Computed values

Calculations on a neutral interstitial carbon atom (C_{i}) in BaIr (space group P63/mmc) (32 atoms/cell) with HSE06 (remark: doubtful) yield a density of states within about 0.4 eV of the Fermi level of 0.383 states/eV per atom.

With r2SCAN, we obtain for TiPt2(010) surface (space group Immm) (11.3 Å thick layer) a density of states within about 0.2 eV of the Fermi level of 0.800 states/eV per atom.

With HSE06, we obtain for a cadmium atom occupying an indium lattice site (Cd_{In}) (site 2 of 4) in In4Al4P3As5 (space group Cm) (1 in every 8 substituted) (remark: doubtful: it includes the strain energy of another functional's geometry) a substitution energy of 1.12 eV.

Calculations on a sheet of BSe (space group Fmm2) (2 layers) with HISS (remark: doubtful: the result may owe much to the strain of another method's geometry) yield a computed band gap of 3.62 eV.